Computed values

1. splitting of a free WSF4 molecule into neutral WSF3 and F fragments: ωB97M-V//ωB97X-D3(BJ) (remark: not checked against measurements) bond dissociation energy at 0 K 5.31 eV